DFT results

Co$_{3}$Ge (Pm-3m)
functional: HSE12s
remark: without LO-TO splitting
highest optical phonon frequency at Γ: 270 cm-1

W$_{2}$RuPt (Cmmm)
functional: PET-OMAD-S (machine-learned potential)
remark: without LO-TO splitting
highest optical phonon frequency at Γ: 220 cm-1